{"formula": "CdAl4SbAsP2Se", "sg": "No. 6", "xc": "EV93", "calculated band-gap energy [eV]": 1.2}
{"formula": "SrPdTe", "sg": "No. 43", "xc": "GGA-PBEsol", "calculated band-gap energy [eV]": 0.0}
{"formula": "Mg6YSc3Co4", "sg": "No. 8", "xc": "HSEsol+SOC", "calculated band-gap energy [eV]": 0.0}
{"formula": "Cd2HgS3", "sg": "Cmc21", "xc": "HSE", "calculated band-gap energy [eV]": 1.6}